Calculated properties

NiFeB2 (Pmc2_1, no. 26), +0.75% biaxial strain in the (001) plane by PET-MAD-S 1.6 (machine-learned potential) -> strain energy 1.288 meV per atom, average of the two in-plane principal stresses (tension taken as positive) 3.496 GPa
GaBP2 (R3m), -1.5% biaxial strain in the (0001) plane by PET-OMat-S+D3(BJ) (machine-learned potential) -> strain energy 4.649 meV per atom, average of the two in-plane principal stresses (tension taken as positive) -3.285 GPa
HfTaAlC (P-3m1), +1.2% uniaxial strain along [0001] by PET-MAD-S 1.6 (machine-learned potential) -> strain energy 1.537 meV per atom, uniaxial normal stress (compression negative) 2.295 GPa
trigonal Se (P3_221, no. 154), +1.6% uniaxial strain along [11-20] by PBE+D4 -> strain energy 0.373 meV per atom, uniaxial normal stress (compression negative) 0.333 GPa
γ-InSe (R3m, no. 160), -3% uniaxial strain along [0001], other dimensions held by SevenNet-0+D3(BJ) (machine-learned potential) -> strain energy 3.369 meV per atom, uniaxial normal stress (compression negative) -1.503 GPa
ordered Si0.5Ge0.5 (P3m1, no. 156), +1.6% biaxial strain in the (0001) plane by GFN1-xTB (tight binding) -> strain energy 5.742 meV per atom, average of the two in-plane principal stresses (tension taken as positive) 2.417 GPa
AlN, +1.5% biaxial strain in the (0001) plane by revPBE+D3(BJ) -> strain energy 6.389 meV per atom, average of the two in-plane principal stresses (tension taken as positive) 6.532 GPa
PTeAsSe2, nanosheet, +6% uniaxial strain in its plane, at right angles to a shortest lattice vector, other dimensions held by MACE-MPA-0 (machine-learned potential) (remark: doubtful: it relaxed to a cell whose proportions differ from the given one's by over 8%) -> strain energy -0.992 meV per atom, σ_2D (uniaxial, tensile positive) -0.148 N/m
Al2Mg3N4 (C2/c, no. 15), +2.4% uniaxial strain along [100], other dimensions held by PET-OMAD-S (machine-learned potential) -> strain energy 3.206 meV per atom, uniaxial normal stress (compression negative) 3.752 GPa
ordered Cd0.25Zn0.75Te (Amm2, no. 38), +2.4% uniaxial strain along [001] by PBE -> strain energy 1.921 meV per atom, uniaxial normal stress (compression negative) 0.879 GPa
21R-SiC (R3m, no. 160), -0.5% uniaxial strain along [0001] by MACE-MPA-0 (machine-learned potential) -> strain energy 0.434 meV per atom, uniaxial normal stress (compression negative) -2.650 GPa
Rh3LaB (Pm-3m, no. 221), +0.75% uniaxial strain along [001] by MACE-MPA-0 (machine-learned potential) -> strain energy 0.513 meV per atom, uniaxial normal stress (compression negative) 1.391 GPa
GeSSe, nanosheet, +1% biaxial strain in its plane by LAK (remark: doubtful: it includes the strain energy of another functional's geometry) -> strain energy -0.480 meV per atom
Ni4YLuSi4 (C2/m, no. 12), -0.75% biaxial strain in the (001) plane by SevenNet-l3i5 (machine-learned potential) -> strain energy 1.303 meV per atom, average of the two in-plane principal stresses (tension taken as positive) -1.905 GPa
SnPb4Se5 (I4/mmm, no. 139), +3% biaxial strain in the (001) plane, other dimensions held by PET-OMat-S (machine-learned potential) -> strain energy 18.06 meV per atom, average of the two in-plane principal stresses (tension taken as positive) 3.068 GPa
InGaSb2 (P3m1), -3% uniaxial strain along [1-100] by PBE -> strain energy 5.527 meV per atom, uniaxial normal stress (compression negative) -1.767 GPa
ZrS2, nanosheet, +0.75% uniaxial strain along a shortest lattice vector by r2SCAN -> strain energy 0.498 meV per atom, σ_2D (uniaxial, tensile positive) 0.583 N/m
AlInPSb (R3m, no. 160), +2% biaxial strain in the (0001) plane, other dimensions held by LDA (remark: doubtful) -> strain energy 8.414 meV per atom
In2HgAs2Br2 (C2, no. 5), +1.12% shear strain between [001] and [010] by MACE-MPA-0 (machine-learned potential) (remark: doubtful: it relaxed to a cell whose proportions differ from the given one's by over 8%) -> strain energy 0.080 meV per atom, shearing stress 0.066 GPa
Cu6PtRh (P-6m2, no. 187), -2% biaxial strain in the (10-10) plane by SevenNet-l3i5 (machine-learned potential) -> strain energy 6.417 meV per atom, average of the two in-plane principal stresses (tension taken as positive) -4.077 GPa
MoPt2 (Immm), +3% shear strain between [001] and [010] by CHGNet 0.3.0 (machine-learned potential) -> strain energy 1.191 meV per atom, shearing stress 0.998 GPa
AlWN2 (P3m1, no. 156), +1.5% biaxial strain in the (0001) plane by SevenNet-0 (machine-learned potential) -> strain energy 4.175 meV per atom, average of the two in-plane principal stresses (tension taken as positive) 3.665 GPa
Al3InP2As2 (R3m, no. 160), -1.5% biaxial strain in the (0001) plane by PET-MAD-S 1.6 (machine-learned potential) -> strain energy 5.076 meV per atom, average of the two in-plane principal stresses (tension taken as positive) -2.420 GPa
AlGaCu2O4 (P-3m1, no. 164), -2% biaxial strain in the (0001) plane by MACE-MPA-0+D3(BJ) (machine-learned potential) -> strain energy 8.366 meV per atom, average of the two in-plane principal stresses (tension taken as positive) -6.670 GPa
ordered Mg0.5Hg0.5Se (R3m, no. 160), +0.8% biaxial strain in the (0001) plane by MACE-MPA-0 (machine-learned potential) -> strain energy 0.921 meV per atom, average of the two in-plane principal stresses (tension taken as positive) 0.628 GPa
Zr2GeSiO8 (I-4, no. 82), +3% biaxial strain in the (110) plane, other dimensions held by PBE -> strain energy 23.95 meV per atom, average of the two in-plane principal stresses (tension taken as positive) 11.78 GPa
RbCsO (F-43m, no. 216), -1.5% biaxial strain in the (001) plane, other dimensions held by PBE -> strain energy 2.595 meV per atom, average of the two in-plane principal stresses (tension taken as positive) -0.973 GPa
AgNi (R-3m, no. 166), +0.5% uniaxial strain along [0001] by SevenNet-l3i5 (machine-learned potential) -> strain energy 0.185 meV per atom, uniaxial normal stress (compression negative) 0.795 GPa
fergusonite LaNbO4 (C2/c), +3% biaxial strain in the (001) plane by CHGNet 0.3.0 (machine-learned potential) -> strain energy 3.581 meV per atom, average of the two in-plane principal stresses (tension taken as positive) 0.650 GPa
Si2C3 (I-4m2), +3.6% shear strain between [110] and [001] by GFN1-xTB (tight binding) -> strain energy 8.018 meV per atom, shearing stress 7.112 GPa
Au2LiKS2 (Amm2, no. 38), -0.8% biaxial strain in the (001) plane by PET-MAD-S 1.6+D3(BJ) (machine-learned potential) -> strain energy 0.382 meV per atom, average of the two in-plane principal stresses (tension taken as positive) -0.334 GPa
MoNb5N6 (Amm2, no. 38), +2% uniaxial strain along [010], other dimensions held by PET-OMAD-S (machine-learned potential) -> strain energy 6.271 meV per atom, uniaxial normal stress (compression negative) 9.415 GPa